First-principles data

| compound | system | method | remark | ¹⁷O C_Q [MHz] |
|---|---|---|---|---|
| amorphous InGaZnO4 of low density (5.53 g/cm³) | O atom (bonded to 1 In, 1 Ga and 2 Zn at 1.88 to 2.17 Å), defect-free, quenched sample 6 | r2SCAN with semicore states | such values missed their lab check; a learned potential made the glass | 1.43 |